Task: estimate the HSE06 result for ordered ZnS0.2Te0.8 (I-4, no. 82).
Answer: θD^el 243.7 K

Task: estimate the LDA result for Al4SnSiS2 (I-4, no. 82).
Answer: θD^el 388.2 K

Task: estimate the PBEsol+D3(BJ) result for NaLaTe2 (R-3m, no. 166).
Answer: θD^el 196.8 K

Q: What does PET-OMat-S (machine-learned potential) give for Sn4AsBr5 (C2/m, no. 12)?
A: The θD^el is 112.7 K.